* N atom adsorbed on bare ZrN(100), coverage 0.73 per nm²: r2SCAN+rVV10 shortest adsorbate–surface N–Zr distance 2.00 Å
* In2O3 in the Ia-3 structure with 3.12% substitution of In by Pb (9.5×10²⁰ cm⁻³), periodic array of neutral dopants, site beside 6 O, at the undoped r2SCAN lattice, a competing form, moved to the site beside 6 O, site symmetry -3: r2SCAN (remark: not checked against measurements) energy relative to the lowest-energy form with site symmetry 2 0.04 eV, mean bond distance between the lead atom and its first neighbours 2.250 Å, off-centre displacement of lead 0.00 Å
* ordered Mg0.5Zn0.5O in Pmc2_1, #26, Mo_Mg, an ordered alloy: HSE06 nearest-neighbour Mo–O distance, charge state +4 1.75 Å, magnitude of the Mo displacement from its lattice site for defect charge +4 0.06 Å, nearest-neighbour Mo–O distance, charge state +3 1.81 Å, magnitude of the Mo displacement from its lattice site for defect charge +3 0.13 Å, nearest-neighbour Mo–O distance, charge state +2 1.91 Å, magnitude of the Mo displacement from its lattice site for defect charge +2 0.27 Å
* substitutional Rh at the Si site 5.1 Å below the Si/Ti-terminated Ti5Si3(0001) surface: BEEF-vdW on rescaled rev-vdW-DF2 geometries (remark: the same calculation in rev-vdW-DF2 missed its lab check on pure metals) formation energy of substitutional Rh on the Si site (referenced to the elemental solids) 1.19 eV
* GaN, Ca_Ga–S_N pair, net spin 1 μB at charge +1 and 0 μB at charge 0: r2SCAN (remark: one charge would lose its carrier to a band; such values missed their lab check) ħΩ (charge +1, +1/0 configuration coordinate) 22 meV, ΔE_rel at q = 0, initial geometry q = +1 0.29 eV, Huang–Rhys S of the final charge state 0 after a vertical transition at the geometry of charge state +1 6.3, ħΩ (charge 0, +1/0 configuration coordinate) 32 meV, emission linewidth at 0 K for electron capture by the +1 charge state 0.33 eV
* Be at an Ru site in a-Ru70Ta30, mean over sites: PBEsol on r2SCAN geometries (remark: not checked against measurements; a learned potential made the glass; some hops differ from the host atom's; sites were chosen for an easy hop of the host's atom) defect-pair binding energy with a neighbouring V_Ru (positive: attractive, negative: repulsive) 0.02 eV
* HiPr-amd adsorbed on Al/Cu-terminated η2-CuAl(001) (axes b < c < a), HiPr-amd: N,N'-diisopropylacetamidine: RPBE//rev-vdW-DF2 (remark: the same calculation in rev-vdW-DF2 missed its lab check) E_ads (negative if bound) -0.18 eV, formation energy referenced to gas-phase CH4, NH3 and H2 8.07 eV
* amorphous GaZnO_x (Ga/Zn = 1/5), O atom (neighbours Ga at 1.87 Å (which has 4 O), Ga at 1.90 Å (4 O), Ga at 1.92 Å (4 O)), defect-free, quenched sample 7, 1 eV broadening, energy scale calibrated to ZnO's measured peak: r2SCAN with half a core hole (remark: such values missed their lab check; a learned potential made the glass) E_onset (O K-edge, σ = 0.25 Mb) 532.81 eV, O K-edge XAS centroid (528–548 eV) 539.23 eV, position of the 1st of 3 absorption peaks at the O K edge 536.7 eV, O K-edge absorption peak energy (2nd of 3 peaks) 539.8 eV, O K-edge absorption peak energy (3rd of 3 peaks) 543.8 eV
* first transition structure for solution-phase (water) scission of the Ti–N linkage of TiF3–NH2, a cluster model of an oxidised titanium nitride surface, by HCl, 3 further explicit waters, etchant at 1 mol/L, its parts already together, a path on which the metal first binds the new group; at this point: Ti-Cl forms and H transfer: B3LYP-D4/C-PCM Ti–N_LG distance (LG: leaving group) 2.190 Å, magnitude of the imaginary wavenumber 91 1/cm, Ti-Cl distance (forming bond) 3.234 Å, ∠(incoming group···central atom–leaving group) 78 °
* interstitial boron just below the silicon-terminated (021) surface of ZrSi2, axes c < a < b, 1.6 B atoms/nm², most stable site up to 2.58 Å deep: rev-vdW-DF2 (remark: metastable, as a structure with a displaced host atom lies lower) lowest of the three vibrational frequencies of B (host atoms fixed) 279 1/cm, median of the three boron vibration frequencies in the rigid-lattice approximation 351 1/cm, ν_max(B) (highest of 3 modes, fixed host) 474 1/cm
* unmodified iridium (111), ordered monolayer of the thiol C11H24S (R-SH → RS* + ½ H2, R = undecyl), 4.49 molecules per nm², 2 per cell: BEEF-vdW on rev-vdW-DF2 geometries (remark: not checked against measurements; a thicker slab probably binds a little more strongly) energy of reaction per attached molecule starting from the unfunctionalised substrate and the gas (negative if downhill) -2.00 eV
* amorphous InGaO_x (In/Ga = 1/1), O atom (bonded to 4 Ga; 3.24 Å from the defect) at interstitial H (charge -1; as H on metal; nearest metals Ga at 1.5 Å, In at 2.3 Å, Ga at 3.2 Å, In at 3.3 Å and Ga at 3.3 Å): r2SCAN (remark: such values missed their lab check; a learned potential made the glass; usually not the lowest form at this charge) oxygen-17 quadrupolar coupling C_Q 4.08 MHz, quadrupolar asymmetry parameter ηQ 0.71
* β-Si3N4(0001) with 6.0 NH2/nm² and 6.0 NH/nm², band of the rock of CH3 bonded to Si (the higher in wavenumber of 2 such; 2 modes per cell) at the reacting site after the step N-H* + SiMe2(NMe2)2 → N-SiMe2(NMe2)* + HNMe2, 1.5 nm² cell: rev-vdW-DF2 (remark: not checked against measurements; the product may have lower forms) IIR per cell (E ⊥ surface) 6.3 km/mol
* monoclinic Ga2O3, Be_Ga–H_i pair, charge +1, spin 1/2, on the Ga site with 4 O at a mean 1.84 Å, about C1 symmetry, nucleus: Ga with 4 O at 1.81 to 1.93 Å, 1.93 Å from the atom with the most spin: PBEsol on HSE06 geometries ⁶⁹Ga quadrupole coupling constant 25.4 MHz, ∫(ρ↑ − ρ↓) dV over the atom's Voronoi cell -0.004 electrons
* reaction MoO2Cl2* + H* → MoO2Cl* + HCl* on Si-terminated Mo3Si(110) precovered with 14.8 H per nm², 1.35 nm² cell: optB88-vdW//rev-vdW-DF2 (remark: the same calculation in rev-vdW-DF2 missed its lab check on clean surfaces' barriers; the layer rearranges into a higher form than its reference, and a lower one may exist; an adsorbed state may be short-lived) activation energy relative to the separately adsorbed reactants 1.10 eV
* WO3 in the amorphous state, reaction W-O + HF → W-F + H-O of one molecule with one W-O bond, at one 1.94 Å bond picked as typical, with the attacked W bonded to 6 O, and the leaving O to 2 W at an angle of 121° to the bond: r2SCAN+rVV10 (remark: a learned potential made the glass; its cells are open ones, with large voids) zero-point contribution to the precursor-state energy (referenced to the gas-phase molecule and pristine glass) 0.07 eV
* polar Pca2₁ Hf0.5Zr0.5O2 containing Ba on 3.12% of cation sites together with compensating O-site vacancies on 1.56% of O sites, clamped to the polar phase's (111) plane at -2% biaxial strain, in its own lowest orientation, one quasi-random Zr16Hf15BaO63 cell: r2SCAN+rVV10 V per cation 33.01 Å3, average biaxial film stress σf (compressive negative) -8.3 GPa
* clean In0.5Ga0.5As(110) slab, Xe atom (no bond to the surface) of reacted XeF2 (split into Xe (with no bond to the surface), F (on Ga) and F (on As)), coverage 0.69 per nm²: PBEsol ΔSCF on r2SCAN+rVV10 geometries (remark: not checked against measurements; the alloy is an ordered stand-in; other products may be lower) Xe 3d5/2 XPS peak shift in binding energy, referenced to Xe with 2 bonded F neighbours in XeF2 vapour -4.40 eV
* first transition state in the aqueous cleavage of the Ge-O bond of Ge(GeH3)2(OH)-OGeH3 (a cluster model of germanium's native oxide) by HF, 3 further explicit waters, etchant at 1 mol/L, associative path; at this point: Ge-F forms and H transfer: ωB97M-V/SMD//B3LYP-D4 Ge-O Wiberg bond order (bond to the leaving group) 0.61, IAO partial charge of the central Ge 0.92 e, IAO partial charge of the leaving oxygen atom -0.82 e, Wiberg index for the partially formed Ge-F bond 0.24
* amorphous InGaO_x (In/Ga = 1/5), O atom (bonded to 1 In and 2 Ga; 2.75 Å from the defect) at interstitial H (charge -1; as a hydroxyl; nearest metals Ga at 2.6 Å, Ga at 2.7 Å, Ga at 2.8 Å, Ga at 2.9 Å and Ga at 3.0 Å): r2SCAN (remark: not checked against measurements; a learned potential made the glass; metals trap two of the electrons, and in HSE06 such forms are almost never as stable as charge +1; includes a lasting rearrangement of the glass; without the cell's charged background, about 0.2 eV higher per unit of positive charge; with the core hole its sign may differ) O 1s binding energy shift in the initial-state approximation, relative to the O mean in the pristine film -0.19 eV, initial-state contribution to the O 1s binding energy shift, referenced to the same atom with no defect present -0.40 eV
* m-HfO2, W_Hf–v_O pair, charge -2, spin 1, on the O site with 3 Hf at a mean 2.08 Å, about C1 symmetry, nucleus: W with 4 O at 2.06 to 2.18 Å and 2 Hf at 2.75 to 2.77 Å, part of the defect and with the most spin: PBEsol on HSE06 geometries (remark: transition-metal guests' couplings missed their lab check; the ground state is unsure; much of the isotropic part may be the PAW potential's error; the PAW potential made test molecules' isotropic parts too large; the orbital term is left out, and may be large; the isotropic part lacks core polarization) isotropic component of the ¹⁸³W hyperfine interaction -36.4 MHz
* amorphous 4:1:1 indium-gallium-zinc oxide, Ga atom (bonded to 4 O; 3.73 Å from the defect) at an O vacancy (charge +2; the missing O was bonded to 2 In and 1 Ga; nearest metals In at 2.0 Å, Ga at 2.1 Å, In at 2.7 Å, Zn at 3.1 Å and Ga at 3.1 Å): HSE06 on r2SCAN geometries (remark: such values missed their lab check; a learned potential made the glass) gallium-71 quadrupolar coupling C_Q -17.4 MHz
* layered hexagonal (held flat) AlN with Sr on 12.5% of the cation sites and Ti on 12.5% of the cation sites, stress-free, one quasi-random Al36Sr6Ti6N48 cell: r2SCAN+rVV10 (remark: the same calculation in HSE06 missed its lab check) computed band-gap energy (counting any defect levels) 1.6 eV
* Al3Ru2 in I4/mmm, #139, Os2Al3-type structure, in shear on (010) along [100], other stresses relaxed: r2SCAN (remark: past the first instability in r2SCAN) elastic strain energy per atom at a shear strain of 35% 587.4 meV/atom
* Si–H bond cleavage in Si(OH)3-H by NH2O⁻ in aqueous solution, 3 further explicit waters, etchant at 1 mol/L, associative path: ωB97M-V/SMD//B3LYP-D4 (remark: this method missed its lab check) electronic complexation energy (reactant complex minus separated reactants) -90.8 kJ mol⁻¹, electronic energy of the first transition state (Si-O bond formation) relative to the separated reactants -53.6 kJ mol⁻¹, Eel(INT1, adduct) − Eel(separated reactants) -72.3 kJ mol⁻¹, second-step (Si–H bond scission) transition-state electronic energy relative to the reactants at infinite separation -14.5 kJ mol⁻¹, electronic energy of the second intermediate (bond cleaved, new group on the central atom) relative to the separated reactants -42.4 kJ mol⁻¹, electronic energy of TS3 (H transfer) relative to the separated reactants -41.9 kJ mol⁻¹
* amorphous InZnO_x (In/Zn = 1/3), In atom (with a share of the trapped electrons; neighbours O at 2.21, 2.23, 2.27 and 2.42 Å; nearest metal Zn at 2.75 Å; 1.99 Å from the defect) at an O vacancy holding one H (charge -1; as H on metal; the missing O was bonded to 1 In and 3 Zn; nearest metals Zn at 1.3 Å, In at 2.0 Å, Zn at 2.1 Å, Zn at 2.3 Å and Zn at 3.1 Å): LAK ΔSCF on r2SCAN geometries (remark: not checked against measurements; a learned potential made the glass; it may ionize in a larger cell; metals trap two of the electrons, and in HSE06 such forms are almost never as stable as charge +1; without the cell's charged background, about 0.2 eV higher per unit of positive charge) In 3d core-level binding energy shift relative to the In average in the defect-free film -0.20 eV
* clean Si(100)-p(2×2) with buckled dimers, band of the antisymmetric N-C stretch of CH3 bonded to N (one mode per cell) at the reacting site after the step SiMe3(NMe2) → SiMe3* + NMe2*, 1.2 nm² cell: rev-vdW-DF2 (remark: the product may have lower forms) average bond length for the stretching mode 1.455 Å
* Sc in P63/mmc, cleavage on the (01-12) plane, cut between atomic planes 1.29 Å apart: r2SCAN (remark: a lower, probably false magnetic state was set aside) traction at a rigid opening displacement of 0.15 Å 4.41 GPa, traction at a rigid opening displacement of 0.3 Å 7.41 GPa, traction at a rigid opening displacement of 0.45 Å 9.26 GPa, traction at a rigid opening displacement of 0.6 Å 10.4 GPa, traction at a rigid opening displacement of 0.8 Å 11.2 GPa, traction at a rigid opening displacement of 1.01 Å 11.5 GPa
* the aqueous cleavage of the Si-C bond of SiF3-CH2CH2SiH3 (a cluster model of SiC or SiCO) by HF, 3 further explicit waters, etchant at 1 mol/L, associative path: DLPNO-CCSD(T)/CBS//B3LYP-D4 plus ωB97M-V/SMD solvation (remark: this method missed its lab check) Gibbs free energy barrier at 25 °C (largest rise from the reactants or any preceding minimum) 146.2 kJ mol⁻¹, log10 of the per-bond transition state theory rate in s⁻¹ at 25 °C in 1 M etchant -12.8
* anatase (TiO2), Co_Ti, net spin 3 μB at charge +2 and 2 μB at charge +1, in a metastable form at charge +1: r2SCAN (remark: the same atoms are lower as another defect; the spin is unsure; the host also self-traps holes; such energies were too low in their lab check) E_opt (vertical), hole photoionization to the valence band from charge +2 1.07 eV
* gas-phase Cp protonolysis CpTa(CO)4 + HBr → TaBr(CO)4 + CpH: ωB97M-V//ωB97X-D3(BJ) (remark: this method missed its lab check on activation energies) enthalpic barrier at 298 K from infinitely separated reactants along the singlet reaction path 136.1 kJ mol⁻¹
* the reaction Ti(CH3)(NH3)Cp2* → Ti(CH3)Cp2* + NH3* on N/Ti-terminated TiN(100): rev-vdW-DF2 Ti-N separation at the saddle point for the dissociating bond 2.54 Å, rigid-slab imaginary frequency at the first-order saddle point, given as a positive number 350 1/cm, Q_ads^TS (Bader, net) -0.02 e, ZPE correction to Ea,fwd -0.06 eV